DFT results

[ωB97X-D3(BJ)] gaseous GaH2(PH3)⁻, singlet, anion of: dihydrido(phosphine)gallium: zero-point energy = 0.987 eV, lowest harmonic wavenumber = 68 cm-1, highest harmonic wavenumber = 2454 cm-1
[scalar-relativistic PBE0] Sr + Tc system (two neutral atoms in free space), lowest electronic state found, classical scattering by the repulsive part of the potential, by centre-of-mass energy (remark: not checked against measurements): momentum-transfer cross section (at 100 eV) = 4.66 Å², momentum-transfer cross section (at 300 eV) = 3.03 Å², momentum-transfer cross section (at 1000 eV) = 1.69 Å², momentum-transfer cross section (at 3000 eV) = 0.876 Å²